Calculated properties

| crystal | space group | case | method | remark | result | measured |
|---|---|---|---|---|---|---|
| Ir-Ni compound Ir3Ni | #166 | - | LDA | - | average volume per atom 13 A^3/atom | - |
| Hg2AgInSe4 (mercury silver indium selenide) | #121 | - | LDA | - | calculated band-gap energy 0.0 eV | - |
| ordered YScSe1.5S0.5 | #6 | biaxially strained by -3% in the (001) plane, cell otherwise fixed | PET-OMat-S (machine-learned potential) | - | E_strained − E_unstrained 23.06 meV/atom; average in-plane normal stress (+ tensile, − compressive) -6.004 GPa | - |
| Al4As3Bi | #215 | - | PBEsol | - | bulk modulus B0 63 GPa | - |
| Ba2Ag2O3 | C2/m | - | r2SCAN+D4 | - | conduction-band effective mass 0.72 m_e | - |
| LaBrI2 | #63 | - | optB88-vdW | - | heat of formation -2.1 eV/atom | - |
| InSbO3 | #160 | - | LDA | - | directionally averaged hole effective mass (harmonic mean) 1.859 m_e; polycrystalline shear modulus in the Voigt-Reuss-Hill approximation 28.00 GPa; VRH-averaged elastic modulus E 75.97 GPa; elastic stiffness constant C11 172.1 GPa; elastic stiffness constant C12 109.5 GPa | - |
| Ga2AlAsSb2 | P3m1 | +2.25% uniaxial strain along [0001] | PBEsol | - | average volume per atom 27 A^3/atom | - |
| BiSbAlS4Br | #8 | - | r2SCAN+D3(BJ) | - | a-axis length 12.05 angstrom; b-axis length 3.727 angstrom; unit-cell parameter c 9.401 angstrom; crystal density 5.011 g/cm3; nearest-neighbor distance averaged over all atoms 2.543 angstrom; conventional unit cell angle β 117.3 ° | - |
| ordered Mg0.8Zn0.2O | #139 | - | TASK | - | directionally averaged hole effective mass (harmonic mean) 0.851 m_e | - |
| L12 LaPb3 | #221 | - | r2SCAN | - | a-axis length 4.948 angstrom; crystal density 10.42 g/cm3; nearest-neighbor distance averaged over all atoms 3.499 angstrom; average nearest-neighbor distance around La (CN = 12) 3.499 angstrom | a = 4.89 Å (L1_2) |
| Rh-Sn-Pb compound Rh10SnPb | #12 | under uniaxial strain of -2% in the [100] direction | r2SCAN | - | lowest optical phonon frequency at Γ (imaginary shown as negative) 67.45 1/cm | - |
| Hf2TiS6 (hafnium titanium sulfide) | #164 | +2% isotropic strain within the (0001) plane | rVV10 | - | E_strained − E_unstrained 8.325 meV/atom; average in-plane normal stress (+ tensile, − compressive) 2.973 GPa | - |
| Cd-Pt-Ni-Pb compound CdPtNiPb | #216 | - | PBEsol+DMFT | - | maximum PM-phase persistent d-shell moment 0.127 μ_B; max. instantaneous d moment 0.911 μ_B; quasi-particle mass in units of the bare band mass 1.323 | - |
| Cd5ZnS4Se2 | #156 | - | PBEsol | - | average volume per atom 25 A^3/atom | - |
| CsNaCdTe2 | I-4m2 | - | PBEsol | doubtful | ε(0) 12 | - |